DFT results

formula & space group & system & method & result \\
\hline
MoCu3 & Pm-3m & on the lattice of MoZn3 & AM05 & calculated band gap 0.00 eV \\
BiSbSTeSe & Cm, no. 8 & -1% biaxial strain in the (100) plane & r2SCAN+D4 & cell volume per atom 29.5 Å^3/atom \\
CuInGeS4 & I-4, no. 82 & +3% biaxial strain in the (100) plane & hybrid DFT (HSE06) & calculated band gap 2.17 eV \\
BaCu2O2 & I41/amd, no. 141 & - & hybrid DFT (HSE06) & calculated direct gap E_g,dir 2.606 eV \\